According to r2SCAN, an In atom (bonded to 5 O; 3.05 Å from the defect) at interstitial H (charge +1; as a hydroxyl; nearest metals In at 2.7 Å, In at 2.7 Å, In at 2.8 Å, In at 3.1 Å and In at 3.3 Å) in a-In<sub>2</sub>O<sub>3</sub> (remark: not checked against measurements; a learned potential made the glass; includes a lasting rearrangement of the glass; without the cell's charged background, about 0.2 eV higher per unit of positive charge; with the core hole its sign may differ) has an initial-state In 1s binding-energy shift (relative to its element's mean in the defect-free film) of -0.12 eV and an initial-state In 1s binding-energy shift (relative to the same atom without the defect) of -0.11 eV. According to PBE0-D3(BJ)//ωB97X-D3(BJ), the reaction Ru(C<sub>2</sub>H<sub>4</sub>)(CO)<sub>4</sub>(g) + e⁻ → Ru(C<sub>2</sub>H<sub>4</sub>)(CO)<sub>3</sub>⁺(g) + CO(g) + 2e⁻ (remark: not checked against measurements) has a thermochemical threshold energy at 0 K of 8.78 eV. At the r2SCAN level, Ti diffusion by exchange with a vacancy in ZrN [Fm-3m] (Zr-substitutional, in a pair with V_Zr, rich limits at Δμ<sub>i</sub> = 0 or zero vacancy formation energy, whichever is reached first, without other compounds) (remark: this method missed its lab check; diffusion in real samples may be far faster) shows an activation energy of diffusion with equilibrium vacancies (Zr-rich) of 6.05 eV and an activation energy of diffusion with equilibrium vacancies (N-rich) of 3.84 eV. According to r2SCAN+rVV10, the reaction Al(CH3)3(g) + H* → Al(CH3)2* + CH4(g) (exchange with a surface group; the molecule's C atom bonds to the surface group's H atom, and the rest of the molecule stays on the surface) at a surface N atom on H-terminated GaN(000-1) (H adatoms at 0.75 per surface atom, 1.05 nm² cell) (remark: not checked against measurements) has an adsorption energy before reaction (negative if bound) of -2.31 eV, a reaction energy (from the separated reactants to the separated products) of -1.68 eV, a reaction energy (from the separated reactants to the adsorbed products, before desorption) of -1.88 eV and a desorption energy of the gaseous product of 0.20 eV. According to DD-PBE0 on r2SCAN geometries, an extra Co atom in hydrogenated amorphous silicon nitride (SiN:H) with 20% H (mean over cells' lowest sites) (remark: not checked against measurements; the glass is a bond-switching model; the guest binds to a flaw of the glass in some cells; this method may prefer other sites) has a transition level above valence band (+2/+1) of 2.26 eV. According to optB88-vdW//r2SCAN+rVV10, tricarbonyl(trimethylenemethane)ruthenium adsorbed on a full inhibitor layer of aniline (bound by aniline + OH* → C6H6N* + H2O; 2.7 per nm²) on a-TiO<sub>2</sub> with an OH site density of 4.1 sites/nm² (1.46 nm² supercell) (remark: not checked against measurements; one patch of a glass that a learned potential made) has a molecular adsorption energy (negative if bound) of -1.09 eV. At the B2GP-PLYP-D3(BJ)//ωB97X-D3(BJ) level, the gas-phase dissociative ionization e⁻ + Rh(allyl)(CO)2 → Rh(allyl)(CO)⁺ + CO + 2 e⁻ (remark: not checked against measurements) shows a thermochemical threshold energy at 0 K of 9.70 eV. According to r2SCAN, TaN [P-6m2] (WC-type structure, in tension along [0001], other stresses relaxed) has a true tensile stress (at 15% tensile strain) of 87.6 GPa. At the LAK level, Co<sub>2</sub>YB<sub>2</sub> [I4/mmm] (r²SCAN geometry) shows a mean Fermi velocity of 5.43 ×10⁵ m/s. According to r2SCAN, Ir (fcc) sigma-9 (221)[1-10] symmetric tilt boundary containing Si (A = 0.89 nm² per solute) (remark: not checked against measurements) has a free-surface segregation energy from a substitutional site in bulk Ir (negative if bound) (solute left where the cleavage finds it) of -1.45 eV. At the PBE0-D3(BJ)/SMD//B3LYP-D4 with no outer waters level, the aqueous half-reaction [MoO2Cl2(OH)(H2O)]⁻ + H⁺ + e⁻ ⇌ [MoOCl2(OH)2(H2O)]⁻ (remark: the same calculation in ωB97M-V/SMD missed its lab check; the method's mean absolute error on like measurements is 0.38 V) shows a standard reduction potential vs SHE of 0.37 V. At the HISS level, Cl<sub>Si</sub> in diamond cubic Si [Fd-3m] (total magnetic moment 0 μB for q = +1 and 1 μB for q = 0) (remark: the spin is unsure; may be a broken-symmetry spin state) shows a mass-weighted displacement ΔQ between the charge states (+1/0) of 3.48 amu^½ Å and a largest displacement of an atom between the charge states (+1/0) of 0.49 Å. According to r2SCAN+rVV10, adsorbed HCl on bare Pt(111) (molecular adsorbate, areal density 0.94 nm⁻²) (remark: at best metastable, as a reacted form is lower in r2SCAN+rVV10) has a shortest bond from adsorbate Cl to surface Pt of 2.76 Å and a largest change in Cl-H bond length on adsorption of 0.020 Å. According to ωB97M-V//ωB97X-D3(BJ), gaseous V(OiPr)2⁺ (triplet, cation of: diisopropoxovanadium) (remark: the singlet is spin-contaminated, so the true gap is probably about twice this) has an electronic energy of the singlet relative to the triplet of 0.43 eV. According to HSE06 on r2SCAN geometries, an O atom (bonded to 1 Ga and 2 Zn at 1.80 to 2.03 Å) in amorphous In-Ga-Zn-O (In:Ga:Zn = 4:2:3) (pristine, quenched model 3) (remark: such values missed their lab check; a learned potential made the glass) has a quadrupole coupling C_Q of ¹⁷O of 4.86 MHz. At the PBEsol ΔSCF on r2SCAN+rVV10 geometries level, an F atom (bonded to Ti of the surface; one of 3 alike) of reacted ClF3 (split into Cl (on Ti) and 3 × F (on Ti)) on clean TiN(100) surface (0.86 nm⁻² coverage) (remark: its lab check passed, but had no case like this; other products may be lower) shows a core-level F 1s binding energy (from the Fermi level, calibrated to one measured line) of 683.89 eV. At the PBE0-D3(BJ) level, the gas-phase reaction In(OEt)3 → In(OH)(OEt)2 + C2H4 (remark: not checked against measurements) shows an activation enthalpy at 298 K (one step) of 239.5 kJ/mol and an activation entropy at 298 K and 1 bar (one step) of 10 J/(mol K). According to transition-state theory on r2SCAN+rVV10, the reaction O-H* + Ge2H6 → O-GeH3* + GeH4 on a-SiO<sub>2</sub> with an OH site density of 4.1 sites/nm² (1.45 nm² surface unit cell, gas-phase pressure of 10 Pa) (remark: this method missed its lab check on sticking probabilities; one patch of a glass that a learned potential made; the slab has a lower form; with estimated vibrations) has a log10 of the prefactor of the reaction from the adsorbed state in s⁻¹ (250 °C) of 11.7 and a log10 of the rate constant of the reaction from the adsorbed state in s⁻¹ (250 °C) of -8.0. At the PBEsol ΔSCF on HSE06 geometries level, a Hf atom (bonded to 6 O at 2.05 to 2.10 Å; 2.2 Å from the defect's centre; 4.1 Å into the orthorhombic Hf0.5Zr0.5O2 from the interface) at an O vacancy (charge +2; 5.7 Å into the orthorhombic Hf0.5Zr0.5O2 from the interface) in a stack of orthorhombic Hf0.5Zr0.5O2(100) on amorphous SiO2 (remark: atoms' shifts narrowly missed their lab check; one small model of the interface; the alloy is an ordered stand-in; atoms move off their sites; the defect has rebonded away from its first site; the frozen core made Hf's shifts 21% too large in test molecules) shows a core-level Hf 4f binding-energy shift (relative to the mean line inside the orthorhombic Hf0.5Zr0.5O2 without the defect) of 0.21 eV, an initial-state part of the Hf 4f shift (relative to the mean line inside the orthorhombic Hf0.5Zr0.5O2 without the defect) of 0.20 eV and a final-state (screening) part of the Hf 4f shift (relative to the mean line inside the orthorhombic Hf0.5Zr0.5O2 without the defect) of 0.01 eV. At the r2SCAN level, an O atom (bonded to 4 In; 3.81 Å from the defect) at interstitial H (charge +1; as a hydroxyl; nearest metals Zn at 2.3 Å, In at 2.3 Å, Zn at 2.4 Å, Ga at 2.7 Å and Zn at 3.0 Å) in amorphous In-Ga-Zn-O (In:Ga:Zn = 2:1:3) (remark: such values missed their lab check; a learned potential made the glass; the sign means little, as η is near 1) shows a quadrupole coupling C_Q of ¹⁷O of -1.37 MHz and a field-gradient asymmetry η of 0.95. At the PBEsol level, polar orthorhombic (Pca21) Hf0.5Zr0.5O2 with Sn on 6.25% of the cation sites and uncompensated vacancies on 3.12% of the O sites (stress-free, one quasi-random Hf15Zr15Sn2O62 cell) (remark: not checked against measurements) shows a mean static permittivity (at fixed strain) of 25.3, a mean optical permittivity of 5.54, a static permittivity along the long axis a (at fixed strain) of 22.6, a static permittivity along b (at fixed strain) of 26.9 and a static permittivity along the polar axis c (at fixed strain) of 26.3. According to ωB97M-V/SMD//B3LYP-D4 with no outer waters and a literature proton hydration energy, the aqueous-phase complexation reaction TaO(OH)<sub>3</sub>(H<sub>2</sub>O)<sub>2</sub> + NO<sub>3</sub>⁻ + H⁺ ⇌ Ta(NO<sub>3</sub>)(OH)<sub>4</sub>(H<sub>2</sub>O) + H<sub>2</sub>O (ligand, in any protonation state: nitrate) (remark: not checked against measurements, and ωB97M-V/SMD's mean absolute error on binding constants is 8.1 log units) has a log10 of the equilibrium constant at 25 °C of 2.0 and a standard Gibbs energy of reaction at 25 °C of -11.5 kJ/mol. According to ωB97M-V/SMD//B3LYP-D4, the second intermediate in the aqueous cleavage of the Si-O bond of SiH3-OH by HF2⁻ (3 further explicit waters, etchant at 1 mol/L, associative path; at this point: adduct) has a Si-O Wiberg bond order (bond to the leaving group) of 0.33, an intrinsic atomic orbital charge on the central Si of 1.06 e, an intrinsic atomic orbital charge on the leaving O of -0.75 e and a Si-F Wiberg bond order (new bond) of 0.47. According to ωB97M-V//ωB97X-D3(BJ), the Cl-loss channel forming SiCl(OSiH<sub>3</sub>)⁻ in DEA to gaseous SiCl<sub>2</sub>(OSiH<sub>3</sub>) (remark: not checked against measurements) has a thermochemical threshold energy at 0 K of 2.04 eV. At the r2SCAN+rVV10 level, wurtzite GaN with Zn on 4.17% of the cation sites and Ge on 4.17% of the cation sites (stress-free, one quasi-random Ga44Zn2Ge2N48 cell) (remark: not checked against measurements) shows an electromechanical coupling kt² of 1.6 %. According to ωB97M-V without VV10//ωB97X-D3(BJ), gaseous H2SO4 (name: sulfuric acid) has a dipole moment of 3.18 D. At the ωB97M-V//r2SCAN+rVV10 level, AlMe2(OiPr) adsorbed on Si0.5Ge0.5(100)-(2×1), with one Cl on each dimer atom (coverage 0.82 per nm², reacted: split into AlC4H10OCl (with Cl from the surface, unbound) and CH3 (on Ge), 1 Al-C bond opened) (remark: not checked against measurements; one random arrangement of the alloy; counts from the monomer, though the vapour can be largely dimers; other products may be lower) shows a reactive adsorption energy from the gas (negative if exothermic) of -1.64 eV. According to r2SCAN + spin-orbit coupling + Boltzmann transport with a constant mean free path, Ta<sub>4</sub>N<sub>5</sub> [I4/m] (r²SCAN geometry) (remark: the same calculation in r2SCAN missed its lab check; so anisotropic that a polycrystal's value can lie far from the mean) has an apparent carrier density from the size of the mean Hall coefficient at 295 K of 0.999 ×10²² cm⁻³. According to optB88-vdW//rev-vdW-DF2, the loss of Cl from Al(N(CH<sub>3</sub>)<sub>2</sub>)Cl* forming Al(N(CH<sub>3</sub>)<sub>2</sub>)* and Cl* over Al<sub>3</sub>Ta(110) (Al-terminated) (remark: the same calculation in rev-vdW-DF2 missed its lab check; the top lies below the separated reactants or products) has an activation barrier from the adsorbed reactant of 0.71 eV. At the r2SCAN level, an O atom (bonded to 1 In, 1 Ga and 1 Zn; 2.86 Å from the defect) at an O vacancy (charge 0; the missing O was bonded to 1 In, 1 Ga and 1 Zn; nearest metals Zn at 1.5 Å, Ga at 1.7 Å, In at 2.1 Å, Ga at 2.9 Å and Zn at 3.5 Å) in amorphous In-Ga-Zn-O (In:Ga:Zn = 2:1:1) (remark: not checked against measurements; a learned potential made the glass; with the core hole its sign may differ) shows an initial-state O 1s binding-energy shift (relative to its element's mean in the defect-free film) of -0.40 eV and an initial-state O 1s binding-energy shift (relative to the same atom without the defect) of 0.13 eV. At the r2SCAN+rVV10 level, adsorbed Cu cluster of size n = 4 on Cu(111) (minimum-energy piled-up or vertical arrangement) shows a shortest Cu-Cu distance within the cluster of 2.36 Å, a shortest distance to a surface Cu atom of 2.41 Å, a net Bader charge on the cluster of 0.13 e, a net Hirshfeld spin moment on the cluster of 0.0 μB and an adhesion energy against the free cluster frozen in this shape (positive if bound) of 7.22 eV. According to B2GP-PLYP-D3(BJ)//ωB97X-D3(BJ), dissociative electron ionisation of an isolated SiF<sub>3</sub>(OCH<sub>2</sub>CF<sub>3</sub>) molecule giving neutral SiF<sub>2</sub>(OCH<sub>2</sub>CF<sub>3</sub>), F⁺ and 2 outgoing electrons (remark: not checked against measurements) has a thermochemical threshold energy at 0 K of 24.31 eV.